As2Cs2CuNi in P1, #1 by r2SCAN+rVV10 (remark: doubtful: it includes the strain energy of another functional's geometry) => enthalpy of mixing ΔH_mix from the C2/m end members CsCuAs and CsNiAs 6.393 meV atom⁻¹